- (010) Ag3Sb surface (Pmmn), a half layer of AgSb termination above 2 Ag: r2SCAN surface energy 0.64 J/m²
- (101) scheelite-type calcium selenate surface, Ca termination above O: r2SCAN surface energy 0.65 J/m²
- (021) Nb2PS10 surface (P21212), P termination above S, S and 8 S: r2SCAN+rVV10 surface energy 0.27 J/m²
- (11-20) AlSiCN surface (P3m1), AlSiCN termination above AlSiCN: r2SCAN surface energy 2.65 J/m²
- (10-10) PdLaSb surface (P63/mmc), a half layer of La termination above PdSb: r2SCAN+rVV10 surface energy 1.45 J/m²
- (001) ZnBa2Si2O7 surface (C2/c), a half layer of ZnO termination above O: r2SCAN surface energy 1.15 J/m²
- herzenbergite (stannous sulfide), (011) surface plane, S termination above Sn: r2SCAN+rVV10 surface energy 0.50 J/m²
- Ca3CrN3 (Cmcm), (001) surface, ending in Ca3CrN3 over Ca3CrN3: r2SCAN surface energy 0.86 J/m²
- (001) ErAsTe surface (Pnma), Er termination above Te: r2SCAN surface energy 0.86 J/m²
- (20-21) RhLa2Si3 surface (P6/mmm), RhSi3 termination above 4 La: r2SCAN surface energy 1.17 J/m²
- (110) Pd5Ge surface (C2/m), Pd termination above Pd and Pd: r2SCAN surface energy 1.45 J/m²
- (112) Zr3Y4O12 surface (P-1), O termination above O and 4 O: r2SCAN surface energy 0.95 J/m²